Calculated properties

formula	space group	case	method	result
V6Bi3Sb	R3m	-	PET-MAD-S 1.6 (machine-learned potential)	highest zone-centre vibration of the computed cell 251.9 cm⁻¹; energy of mixing from V3Sb2 and V3Bi2 in the R-3m structure 8.590 meV/atom
WTiAgNaO6	R3	-	PBEsol	highest zone-centre vibration of the computed cell 904.8 cm⁻¹; energy of mixing from Na2TiWO6 and Ag2TiWO6 in the R3 structure 0.109 meV/atom
Au2SiP2	Cmcm	-	PET-OMat-S (machine-learned potential)	highest zone-centre vibration of the computed cell 538.3 cm⁻¹
Mg4AgAu3	Im-3m	-	EAM (force field)	highest zone-centre vibration of the computed cell 279.7 cm⁻¹; energy of mixing from MgAu and MgAg in the Pm-3m structure 2.940 meV/atom
ordered Cd0.25Mg0.25Zn0.5Te	Pm	-	r2SCAN+D3(BJ)	highest zone-centre vibration of the computed cell 268.9 cm⁻¹; energy of mixing from CdZn3Te4 and CdMg3Te4 in the Pm structure 14.38 meV/atom
BiSbO2Br2	-	2D form	PET-OMat-S (machine-learned potential)	highest zone-centre vibration of the computed cell 506.6 cm⁻¹
Pb4SOSeTe	P2/m	-	PBEsol	highest zone-centre vibration of the computed cell 219.3 cm⁻¹
tungsten chromium molybdenum oxide (W2CrMoO12)	Imm2	-	PET-OMat-S (machine-learned potential)	highest zone-centre vibration of the computed cell 997.9 cm⁻¹